* Sn2HfSiO6 [R3], -3% biaxial strain in the (0001) plane, other dimensions held: r2SCAN+rVV10 frequency of the lowest Γ-point optical mode (negative values denote imaginary frequencies) 117.6 1/cm